[PBE+D3(BJ)] 1T-HfS₂ [P-3m1, No. 164], 2D slab, 2 layers: conduction-band effective mass = 0.43 m₀
[PBE+D3(BJ)] WMoTe4 [C2/m], sheet, 2 layers (remark: doubtful): conduction-band effective mass = 0.51 m₀
[PBEsol] B1 KF: conduction-band effective mass = 0.54 m₀
[PBEsol] MnNiAs2O6 [R3m]: conduction-band effective mass = 0.74 m₀
[RPBE] KO₄Br [I4₁/a, No. 88]: conduction-band effective mass = 0.93 m₀
[PBEsol] Zn₂SiGeAs₄ [I-4, No. 82] (remark: doubtful): conduction-band effective mass = 0.05 m₀
[WC] BaH₂GeO₄ [I-42d, No. 122]: conduction-band effective mass = 0.42 m₀
[PBE] KRbMg₄As₂S₂ [C222, No. 21]: conduction-band effective mass = 0.16 m₀
[PBE] SrCaBr₄ (strontium calcium bromide) [R-3m, No. 166]: conduction-band effective mass = 0.31 m₀
[AM05] GaAl₄P₄As [R3m, No. 160]: conduction-band effective mass = 0.33 m₀
[r2SCAN] Ti4SnGeO12 [C222]: conduction-band effective mass = 2.18 m₀
[PBEsol] Zn₂HfGeO₆ [R3, No. 146]: conduction-band effective mass = 0.30 m₀
[PBEsol+D3] SbI₃Cl₃F₅ [P1, No. 1] (remark: doubtful): conduction-band effective mass = 2.87 m₀
[RPBE] InGaAl₂O₆ (indium gallium aluminum oxide) [R3, No. 146]: conduction-band effective mass = 0.31 m₀
[GLLB-SC] 2H-SnS2 [P-3m1], sheet, 2 layers (remark: doubtful: differences from other cells or methods may come from unequal k-meshes, smearings or other settings): conduction-band effective mass = 0.43 m₀
[vdW-DF] 3R-WS2 [R3m], sheet, 3 layers: conduction-band effective mass = 0.34 m₀
[RPBE] K₂ReICl₅ [I4mm, No. 107] (remark: doubtful): conduction-band effective mass = 1.63 m₀
[PW91] Ba6SiGeI4 [Fdd2] (remark: doubtful): conduction-band effective mass = 0.46 m₀
[PBE] Al₂GaTe₂S₂ [Pm, No. 6]: conduction-band effective mass = 0.69 m₀
[PBE+D3(BJ)] HfZr₃Se₈ (hafnium zirconium selenide) [P-3m1, No. 164], 2D slab, 3 layers (remark: doubtful: the gap is so narrow that the bands may be inverted): conduction-band effective mass = 0.34 m₀
[PBE] Mo₂SSe₂Te [P2₁/m, No. 11]: conduction-band effective mass = 0.67 m₀
[PBE] Ba₄Zn₃CdO₄Se₄ [Pm, No. 6]: conduction-band effective mass = 0.32 m₀
[LDA] TiSn₂S₆ (titanium tin sulfide) [C2/m, No. 12], 2D slab, 2 layers: conduction-band effective mass = 0.59 m₀
[r2SCAN] Cs4CdPb3Br12 [Im-3m]: conduction-band effective mass = 0.30 m₀